First-principles data

Rh (fcc) sigma-9 (114)[1-10] symmetric tilt boundary containing Ag, area per solute atom of 1.23 nm²
functional: r²SCAN
remark: not checked against measurements; the host has moments that may be an artifact; the fracture surfaces are metastable
FS segregation energy with the solute in its most stable site on either fracture surface, substitutional site in bulk Rh as zero (negative = bound): -1.55 eV

Ru at the Rh/TaN coincidence phase boundary, (111) plane of Rh against the Ta-terminated (0001) plane of WC-type TaN, solute coverage 1 atom per 1.00 nm², 16:13 coincidence cell, 13.9° rotation, TaN strained 1.5% and 1.5%
functional: r²SCAN
remark: not checked against measurements; an idealized interface, with no sites tried inside the TaN; the host has moments that may be an artifact; the conductor would break within itself first
free-surface segregation energy in rhodium, solute on the Rh fracture surface, referenced to a bulk substitutional site (negative if bound): -0.11 eV